With r2SCAN+rVV10, we obtain for a freestanding (101)-oriented HfO2 thin film 4 cation layers thick, cut from the ferroelectric orthorhombic Pca2_1 phase (polar axis along c, 3 H2O adsorbed on each surface and 1 H⁺ transferred from the positive to the negative surface per 36 Å² cell) (remark: not checked against measurements) an effective coordination number in cation layer 1 (counted from the polarization's positive face) of 6.2, an effective coordination number in cation layer 2 (counted from the polarization's positive face) of 7.2, an effective coordination number in cation layer 3 (counted from the polarization's positive face) of 6.9 and an effective coordination number in cation layer 4 (counted from the polarization's positive face) of 6.5.

With r2SCAN+rVV10, we obtain for a free-standing (111) film of 5 cation layers cut from monoclinic (P21/c) ZrO2 (with 4 HF taken up on each face per 49 Å² cell) (remark: not checked against measurements) an effective coordination number in cation layer 1 (counted from the surface, mean of both faces) of 6.6, an effective coordination number in cation layer 2 (counted from the surface, mean of both faces) of 6.7 and an effective coordination number in cation layer 3 (counted from the surface, mean of both faces) of 6.7.

With r2SCAN+rVV10, we obtain for a freestanding (011)-oriented Hf0.5Zr0.5O2 thin film 8 cation layers thick, cut from the ferroelectric orthorhombic Pca2_1 phase (polarization along the c axis, alternating Hf/Zr layers, coverage of 5 H2O per 37 Å² on each surface) (remark: not checked against measurements) an effective coordination number in cation layer 1 (counted from the polarization's positive face) of 6.6, an effective coordination number in cation layer 2 (counted from the polarization's positive face) of 6.9, an effective coordination number in cation layer 3 (counted from the polarization's positive face) of 6.5, an effective coordination number in cation layer 4 (counted from the polarization's positive face) of 6.5, an effective coordination number in cation layer 5 (counted from the polarization's positive face) of 6.4 and an effective coordination number in cation layer 6 (counted from the polarization's positive face) of 6.6.

With r2SCAN+rVV10, we obtain for a free-standing (110) film of 10 cation layers cut from rock salt (Fm-3m) MgO (2×2 cell, with 5 HF taken up on each face per 50 Å² cell) (remark: not checked against measurements) an effective coordination number in cation layer 1 (counted from the surface, mean of both faces) of 5.3, an effective coordination number in cation layer 2 (counted from the surface, mean of both faces) of 5.9, an effective coordination number in cation layer 3 (counted from the surface, mean of both faces) of 6.0, an effective coordination number in cation layer 4 (counted from the surface, mean of both faces) of 6.0 and an effective coordination number in cation layer 5 (counted from the surface, mean of both faces) of 6.0.

With r2SCAN+rVV10, we obtain for anatase TiO2 (112) (bulk I41/amd, free-standing slab, 6 cation layers) (with 1 adsorbed H2O per face in a 29 Å² surface unit cell) (remark: not checked against measurements) an effective coordination number in cation layer 1 (counted from the surface, mean of both faces) of 4.7, an effective coordination number in cation layer 2 (counted from the surface, mean of both faces) of 5.9 and an effective coordination number in cation layer 3 (counted from the surface, mean of both faces) of 6.0.